{"formula": "Sn4Si4CGe7", "sg": "Cm", "xc": "PET-OMAD-S+D3(BJ) (machine-learned potential)", "compression modulus [GPa]": 70}
{"formula": "La2Pd3IrSn4", "sg": "P-4m2", "case": "neutral lanthanum vacancy, 30-atom cell", "xc": "DFT-PBEsol", "average outward breathing displacement of the defect's nearest neighbours [angstrom]": 0.001, "displacement d_max of the most displaced host atom [angstrom]": 0.152}
{"formula": "Ir2Si", "sg": "Pnma", "case": "(010) surface, 8.0 Å film", "xc": "PET-MAD-S 1.6 (machine-learned potential)", "specific surface energy [J/m^2]": 2.27}
{"formula": "Zr2ZnSi(010) surface", "sg": "Amm2", "case": "9.5 Å film", "xc": "DFT-HSE06", "remark": "doubtful: it includes the strain energy of another functional's geometry", "specific surface energy [J/m^2]": 2.23}
{"formula": "La6Pd9Au3Si2Sb10", "sg": "C222", "case": "close pair", "xc": "DFT-HSE06", "remark": "doubtful: it includes the strain energy of another functional's geometry", "pairwise interaction energy ΔE_int (positive = repulsive) [eV]": -0.351}
{"formula": "Ca2CdBi2", "sg": "Cmc21", "xc": "DFT-HSE06", "lattice constant a [angstrom]": 4.746, "length of lattice vector b [angstrom]": 17.82, "lattice parameter c [angstrom]": 7.460, "mass density [g/cm³]": 6.426, "average nearest-neighbor distance [angstrom]": 3.056, "separation of the closest pair of atoms [angstrom]": 2.917}
{"formula": "VMoSi2Ge2", "sg": "Aem2", "xc": "rSCAN", "remark": "doubtful: it includes the strain energy of another functional's geometry", "ΔE_f [eV atom⁻¹]": -0.23}
{"formula": "Sr2Hf3O8", "sg": "C2/m", "case": "phosphorus replacing oxygen (site 2 of 3), 1 in 16", "xc": "DFT-r2SCAN", "net spin magnetization integrated over the cell [μB]": 1, "largest local magnetic moment (spin contribution) [μB]": 0.533}
{"formula": "PtPd4Ni4", "sg": "I4/mmm", "case": "neutral oxygen interstitial defect, 27-atom cell", "xc": "DFT-r2SCAN", "displacement d_max of the most displaced host atom [angstrom]": 0.392}
{"formula": "CaMgP(100) surface", "sg": "I4/mmm", "case": "4.1 Å film", "xc": "DFT-PBEsol", "VBM depth below vacuum [eV]": 3.09}
{"formula": "InGa3P3As", "sg": "R3m", "xc": "SevenNet-l3i5 (machine-learned potential)", "ΔE_f [eV atom⁻¹]": -0.32}
{"formula": "Sc2Ti2CBi2", "sg": "I4/mmm", "xc": "PET-MAD-S 1.6 (machine-learned potential)", "elastic stiffness c44 [GPa]": 19.40, "ν_H": 0.306, "longitudinal sound speed in the polycrystalline material [km/s]": 4.072, "polycrystalline shear wave velocity [km/s]": 2.155, "Debye temperature (elastic) [K]": 265.6}
{"formula": "Ga2AlAsSe3", "sg": "Cm", "case": "germanium replacing aluminum, 1 in 6", "xc": "DFT (LDA)", "calculated gap between the highest occupied and lowest unoccupied levels [eV]": 0.000}
{"formula": "Zr3FeCu(100) surface", "sg": "C2/m", "case": "11.8 Å film", "xc": "DFT-PBEsol", "specific surface energy [J/m^2]": 1.87}
{"formula": "ZrSHCl", "sg": "R3m", "xc": "mBEEF", "m_h* (harmonic average over directions) [m₀]": 0.933}
{"formula": "Sc3Zn7Ga2", "sg": "C2/m", "xc": "MACE-MPA-0 (machine-learned potential)", "lowest zone-center optical phonon frequency (negative if imaginary) [cm⁻¹]": 54.08}
{"formula": "Ba4GeBr4", "sg": "C2/m", "xc": "DFT-r2SCAN", "ΔE_f [eV atom⁻¹]": -2.00}
{"formula": "CoIn2", "sg": "Fddd", "case": "(100) surface, 5.2 Å film", "xc": "HISS", "remark": "doubtful", "work function [eV]": 4.19}
{"formula": "Ba2Cu2PSb", "sg": "Amm2", "xc": "DFT-r2SCAN", "N(E) within ~0.4 eV of E_F [states/eV per atom]": 0.246}
{"formula": "K2Pd2CoS4(110) surface", "sg": "Fmmm", "case": "10.5 Å film", "xc": "DFT-HSE06", "remark": "doubtful: it includes the strain energy of another functional's geometry", "specific surface energy [J/m^2]": 0.65}
{"formula": "Mn5Co(100) surface", "sg": "Cmmm", "case": "7.0 Å film", "xc": "SOGGA", "remark": "doubtful", "work function [eV]": 4.39}
{"formula": "Ti8NiIrCo2", "sg": "I4/mmm", "xc": "SOGGA", "remark": "doubtful: it includes the strain energy of another functional's geometry", "ΔE_f [eV atom⁻¹]": -0.41}
{"formula": "In2Al2BAs5", "sg": "R3m", "case": "neutral indium vacancy (site 1 of 2), 40-atom cell, from the pure elements", "xc": "AM05", "remark": "doubtful: it includes the strain energy of another functional's geometry", "formation energy E_f [eV]": 1.69}
{"formula": "lithium trivanadate", "sg": "P21/m", "case": "neutral oxygen vacancy (site 7 of 8), 48-atom cell", "xc": "DFT-HSE06", "calculated gap between the highest occupied and lowest unoccupied levels [eV]": 0.000, "net spin magnetization integrated over the cell [μB]": 2, "largest local magnetic moment (spin contribution) [μB]": 1.102}
{"formula": "Ta2W2S3Se5", "sg": "Pm", "case": "neutral interstitial selenium, 24-atom cell", "xc": "TM", "remark": "doubtful: the cells may differ in a second way, such as a distortion that only some of them made, so their differences needn't come from the stated change", "N(E) within ~0.4 eV of E_F [states/eV per atom]": 0.322}
{"formula": "InGaF6", "sg": "P-31c", "case": "neutral oxygen interstitial defect, 48-atom cell, from the pure elements", "xc": "DFT-r2SCAN", "formation energy E_f [eV]": 2.84}
{"formula": "SnSi11", "sg": "C222", "case": "neutral tin on the silicon site (site 2 of 5), 48-atom cell", "xc": "DFT-r2SCAN", "average outward breathing displacement of the defect's nearest neighbours [angstrom]": 0.173, "displacement d_max of the most displaced host atom [angstrom]": 0.178}
{"formula": "Ti2V11", "sg": "R-3m", "case": "neutral Ti vacancy, 52-atom cell", "xc": "r2SCAN+rVV10", "N(E) within ~0.4 eV of E_F [states/eV per atom]": 1.252}
{"formula": "Au3Cu5Sn8", "sg": "P3m1", "xc": "HISS", "N(E) within ~0.4 eV of E_F [states/eV per atom]": 0.274}
{"formula": "GaAl3P3As", "sg": "P3m1", "case": "(11-20) surface, 9.7 Å film", "xc": "DFT-HSE06", "calculated E_g [eV]": 2.36}
{"formula": "Sc3Pd2Zn3(10-10) surface", "sg": "P-62m", "case": "11.9 Å film", "xc": "r2SCAN+D3(BJ)", "work function [eV]": 3.46}
{"formula": "Ta5Nb2Ni6", "sg": "R-3m", "xc": "DFT-PBEsol", "remark": "without LO-TO splitting", "highest optical phonon frequency at Γ [cm⁻¹]": 338}